Simulation summary

reactant-side complex (gas-phase protolysis, TiI4 + H2O2 → Ti(OOH)I3 + HI), spin multiplicity 1 | PBE0-D3(BJ)//ωB97X-D3(BJ) (remark: not checked against measurements) | ΔH(298 K) relative to separated reactants -30.9 kJ/mol
product complex of the vapor-phase ligand redistribution AlF3 + BCl3 → AlClF2 + BCl2F, spin multiplicity 1 | PBE0-D3(BJ)//ωB97X-D3(BJ) (remark: not checked against measurements) | ΔH(298 K) relative to separated reactants -113.2 kJ/mol